formula, symmetry, system, theory, result
hexagonal Ga3PAs2, "P63mc, hexagonal", -, DFT-HSE06, computed minimum direct band gap 1.593 eV
rhombohedral Ba2ScBiO6, "R-3, rhombohedral", "+2% equibiaxial strain in (0001), other strain components zero", DFT-PBEsol, strain energy Es 11.22 meV atom⁻¹; ⟨σ∥⟩ (tension positive) 5.912 GPa
tetragonal Li2CsI3, "P-4m2, tetragonal", under 4 GPa pressure, PBEsol+D3(BJ), cell volume per atom 29.6 Å³/atom
cubic RuCoGaGe, "F-43m, cubic", -, DFT-r2SCAN, bulk resistivity at room temperature 20.5 micro-ohm cm
trigonal InGaAlN3, "P3m1, trigonal", under biaxial strain of -2% in the (11-20) plane, DFT-r2SCAN, strain perpendicular to the (11-20) plane 1.396 %
AlB2-type ScZn2, -, "-3% equibiaxial strain in (0001), other strain components zero", DFT-HSE06, density of states within about 0.2 eV of the Fermi energy 0.457 states/eV per atom; Fermi-surface average of vF 6.418 10⁵ m/s; strain energy Es 24.61 meV atom⁻¹; ⟨σ∥⟩ (tension positive) -8.030 GPa
Al2PAs, P-4m2, -1% biaxial strain in the (110) plane, DFT-r2SCAN, computed minimum direct band gap 1.707 eV
tetragonal ordered Ba0.25Sr0.75NiSi, "I4mm, tetragonal", under biaxial strain of +0.75% in the (100) plane, DFT-HSE06, cell volume per atom 24.8 Å³/atom